Formula	Space group	System	Functional	Result
Sc₃Ir₄Al	Pmmm	-	DFT-r2SCAN	worst-axis ρ0λ 115 ×10⁻¹⁶ Ω m²
CrSnSbO₆	P4₂nm	119Sn Mössbauer spectroscopy	DFT-r2SCAN	tin isomer shift referenced to SnO₂ or CaSnO₃ 0.07 mm/s; electric quadrupole splitting at the tin nucleus -0.48 mm/s; main component Vzz of the EFG tensor at Sn 5.29 ×10²¹ V/m²; η of the EFG at Sn 0.79
La2Ir5Ga2	R-3m	-	DFT-r2SCAN	g(EF) 0.59 per eV per atom
Sc2PdGa2	C2/m	-	DFT-r2SCAN	Sc 3d contribution to N(EF) in states per eV per Sc atom 0.72; Pd 4d contribution to N(EF) in states per eV per Pd atom 0.18; Ga 4s contribution to N(EF) in states per eV per Ga atom 0.021; Ga 4p contribution to N(EF) in states per eV per Ga atom 0.40
ScIr₄ZnGa₂	P4/mmm	-	DFT-r2SCAN	elastic constant C11 370 GPa; elastic constant C12 139 GPa; elastic constant C13 171 GPa; elastic constant C33 342 GPa; elastic constant C44 112 GPa; elastic constant C66 94.7 GPa
SrNiZn₂Ga	Imm2	-	DFT-r2SCAN	g(EF) 0.44 per eV per atom
MgMnIn₄S₈	R3m	-	r²SCAN shifted to the HSE06 gap	calculated onset–gap separation (E_onset − E_gap) 1.34 eV; direct absorption edge (α = 10 μm⁻¹) 3.51 eV; optical absorption coefficient for vertical transitions at a wavelength of 589 nm 0.41 per μm; ideal solar cell efficiency η (thickness L = 0.5 μm, direct absorption) 10.0 %
W2RhIr	Pmm2	-	DFT-r2SCAN	reflectance at 450 nm 56 %; reflectance at 550 nm 52 %; reflectance at 633 nm 50 %; reflectance at 650 nm 51 %